Simulation summary

1. FeCo3Ni12 (space group Amm2): HISS (remark: doubtful: it includes the strain energy of another functional's geometry) energy relative to the composition-weighted average of CoNi3 and FeNi3 in their I4/mmm forms 1.430 meV per atom